Calculated properties

| Formula | Symmetry | Case | Functional | Remark | on-site force constant along the stiffest axis (all other atoms fixed) [eV/Å²] | Self-force constant along the middle principal axis with the rest of the lattice frozen [eV/Å²] | Lowest eigenvalue of the single-atom Hessian (all other atoms frozen) [eV/Å²] |
|---|---|---|---|---|---|---|---|
| diamond cubic Si | Fd-3m | S on Si's site next to interstitial Ni, charge 0, Cs symmetry, atom: the defect's S, with 1 Ni and 3 Si as neighbours | DFT-r2SCAN | - | 14.8 | 6.05 | 4.90 |
| 4H-SiC | P63mc | S on C's site next to Si on C's site, 4H polytype, charge 0, C1 symmetry, atom: the defect's Si, with 4 Si as neighbours | DFT-r2SCAN | - | 30.1 | 28.1 | 25.7 |
| zinc-blende GaP | - | pair made of nitrogen at the phosphorus position and oxygen at the phosphorus position (N<sub>P</sub>–O<sub>P</sub>), charge 0, Cs symmetry, atom: the defect's N, with 4 Ga as neighbours | DFT-r2SCAN | - | 12.2 | 11.3 | 9.89 |
| β-Ga2O3 | C2/m | Be on Ga's site next to Ca on Ga's site, charge -1, at a 4-fold site of Ga and a 6-fold site of Ga, C1 symmetry, atom: the defect's Be, with 4 O as neighbours | DFT-r2SCAN | - | 14.4 | 12.9 | 8.85 |
| HfZrO4 | Pc | Si on Hf's site next to a vacancy of O, polar orthorhombic phase, Hf and Zr in alternate (001) planes, charge 0, at a 3-fold site of O, C1 symmetry, atom: the defect's Si, with 3 O and 1 Hf as neighbours | DFT-r2SCAN | the structure may be metastable in r2SCAN | 26.9 | 24.5 | 11.6 |
| c-BN | - | pair made of beryllium at the boron position and carbon at the boron position (Be<sub>B</sub>–C<sub>B</sub>), charge 0, Cs symmetry, atom: the defect's Be, with 4 N as neighbours | DFT-r2SCAN | - | 24.5 | 23.9 | 21.2 |
| wurtzite AlN | P63mc | B on Al's site next to interstitial N, charge +1, Cs symmetry, atom: the defect's N, with 1 N, 1 B and 1 Al as neighbours | DFT-r2SCAN | the ground state's spin is unsure | 60.9 | 14.1 | 6.76 |
| zinc-blende AlAs | - | pair made of beryllium at the aluminum position and a hydrogen interstitial defect (Be<sub>Al</sub>–H<sub>i</sub>), charge 0, C3v symmetry, atom: the defect's Be, with 1 H and 3 As as neighbours | DFT-r2SCAN | - | 8.78 | 8.75 | 3.05 |
| m-ZrO<sub>2</sub> | - | pair made of chlorine at the oxygen position and strontium at the zirconium position (Cl<sub>O</sub>–Sr<sub>Zr</sub>), charge +3, at a 3-fold site of O, C1 symmetry, atom: the defect's Cl, with 4 O, 3 Zr and 1 Sr as neighbours | DFT-r2SCAN | - | 27.7 | 19.4 | 16.4 |
| wurtzite GaN | - | pair made of manganese at the gallium position and phosphorus at the nitrogen position (Mn<sub>Ga</sub>–P<sub>N</sub>), charge +1, Cs but nearly C3v symmetry, atom: the defect's P, with 1 Mn and 3 Ga as neighbours | DFT-r2SCAN | - | 19.2 | 17.9 | 17.8 |
| HfO2 | Pca21 | Si on Hf's site next to Si on Hf's site, charge -2, C1 symmetry, atom: the defect's Si with the longer distance to its nearest O, with 3 O and 1 Si as neighbours | DFT-r2SCAN | - | 39.0 | 36.7 | 28.7 |